TiN(111)/o-Hf₀.₅Zr₀.₅O₂/TiN(111) heterostructure with extra O at an areal density of 5.6 nm⁻², interstitial H (2.6 Å into the electrode from the electrode's outer plane that the polarization points towards; nearest its centre are H at 0.0 Å, Ti at 1.7 Å and Ti at 1.7 Å) in a stack by PBEsol on r²SCAN geometries (remark: atoms' shifts narrowly missed their lab check; one small model of the interface; the oxide has a head-to-head domain wall) → initial-state Ti 2p binding-energy shift caused by the defect (one atom 1.7 Å from the defect's centre, the lower in value of 2 sorts there) -0.08 eV, initial-state Ti 2p binding-energy shift caused by the defect (one atom 1.7 Å from the defect's centre, the higher in value of 2 sorts there) 0.00 eV, initial-state Ti 2p binding-energy shift caused by the defect (one atom 1.8 Å from the defect's centre) -0.03 eV, initial-state N 1s binding-energy shift caused by the defect (one atom 1.9 Å from the defect's centre) -0.22 eV, initial-state N 1s binding-energy shift caused by the defect (one atom 2.0 Å from the defect's centre) -0.01 eV, initial-state N 1s binding-energy shift caused by the defect (mean over 2 atoms 2.1 Å from the defect's centre) -0.02 eV
TiN(001)/m-HfO₂(010)/TiN(001) (+7.5 O/nm²), Al on N's site (in the electrode's outer plane; nearest its centre are Al at 0.0 Å, O at 1.8 Å and N at 2.0 Å) in a stack by PBEsol on r²SCAN geometries (remark: atoms' shifts narrowly missed their lab check; one small model of the interface; includes a wider rearrangement of the stack; atoms move off their sites) → initial-state Ti 2p binding-energy shift caused by the defect (one atom 3.3 Å from the defect's centre) -0.08 eV, initial-state Hf 4f binding-energy shift caused by the defect (one atom 3.4 Å from the defect's centre) 0.62 eV, initial-state Ti 2p binding-energy shift caused by the defect (one atom 3.4 Å from the defect's centre) 0.10 eV